DFT results

compound & space group & method & result \\
\hline
Cs$_3$SbSe$_4$ & I$\bar{4}$3m & r2SCAN+rVV10 & frequency of the highest optical mode at q = 0 neglecting LO–TO splitting 238 cm^-1; position of the strongest Raman peak 196 cm^-1; Raman efficiency of the most intense line above 50 cm⁻¹ 1500.7 10⁻⁹ per cm and steradian; total Raman efficiency S$_{tot}$ for shifts above 50 cm⁻¹ without LO lines 2678.4 10⁻⁹ per cm and steradian; area fraction of the strongest peak in the Raman spectrum 56 % \\
HfPbBa$_2$O$_6$ & R$\bar{3}$ & r²SCAN & frequency of the highest optical mode at q = 0 neglecting LO–TO splitting 745 cm^-1; dominant Raman peak position (700–1400 cm⁻¹ window) 745 cm^-1; Raman scattering efficiency of the strongest peak in the 700–1400 cm⁻¹ range 927.0 10⁻⁹ per cm and steradian; total Raman scattering efficiency in the 700–1400 cm⁻¹ range (excluding LO modes) 927.0 10⁻⁹ per cm and steradian; fraction of the full spectrum's integrated Raman intensity due to the strongest line from 700 to 1400 cm⁻¹ 74 % \\
rubidium aluminate & I$\bar{4}$2d & r2SCAN+rVV10 & frequency of the highest optical mode at q = 0 neglecting LO–TO splitting 892 cm^-1; dominant Raman peak position (120–400 cm⁻¹ window) 234 cm^-1; Raman scattering efficiency of the strongest peak in the 120–400 cm⁻¹ range 10.3 10⁻⁹ per cm and steradian; total Raman scattering efficiency in the 120–400 cm⁻¹ range (excluding LO modes) 11.3 10⁻⁹ per cm and steradian; fraction of the full spectrum's integrated Raman intensity due to the strongest line from 120 to 400 cm⁻¹ 55 % \\
TcLuB$_4$ & P6/mmm & r²SCAN & frequency of the highest optical mode at q = 0 neglecting LO–TO splitting 710 cm^-1; lowest optical phonon frequency 142 cm^-1; root-mean-square vibrational frequency 434 cm^-1 \\
Cu$_2$YNaAs$_2$ & P$\bar{3}$m1 & r²SCAN & frequency of the highest optical mode at q = 0 neglecting LO–TO splitting 237 cm^-1; lowest optical phonon frequency 87 cm^-1; in-phase vibration frequency of Na and its periodic replicas 139 cm^-1 \\
KCON & R-3c & r²SCAN & frequency of the highest optical mode at q = 0 neglecting LO–TO splitting 1556 cm^-1; dominant Raman peak position (120–400 cm⁻¹ window) 127 cm^-1; Raman scattering efficiency of the strongest peak in the 120–400 cm⁻¹ range 72.5 10⁻⁹ per cm and steradian; total Raman scattering efficiency in the 120–400 cm⁻¹ range (excluding LO modes) 102.9 10⁻⁹ per cm and steradian; fraction of the full spectrum's integrated Raman intensity due to the strongest line from 120 to 400 cm⁻¹ 34 % \\
Cs2MgCdCl6 & P-3m1 & r2SCAN+rVV10 & frequency of the highest optical mode at q = 0 neglecting LO–TO splitting 319 cm^-1; dominant Raman peak position (120–400 cm⁻¹ window) 257 cm^-1; Raman scattering efficiency of the strongest peak in the 120–400 cm⁻¹ range 92.0 10⁻⁹ per cm and steradian; total Raman scattering efficiency in the 120–400 cm⁻¹ range (excluding LO modes) 128.3 10⁻⁹ per cm and steradian; fraction of the full spectrum's integrated Raman intensity due to the strongest line from 120 to 400 cm⁻¹ 57 % \\
Ni$_3$SbH & Pm$\bar{3}$m & r²SCAN & frequency of the highest optical mode at q = 0 neglecting LO–TO splitting 546 cm^-1; lowest optical phonon frequency 129 cm^-1; partial-Hessian vibrational wavenumber of H (other atoms frozen) 544 cm^-1 \\